Simulation summary

At the DFT (LDA) level, Cu5Ag3 (#139) (remark: doubtful: the cell and its end members may not have kept one structure) shows a mixing enthalpy (reference states: Ag and Cu, both in space group Fm-3m) of 105.2 meV/atom.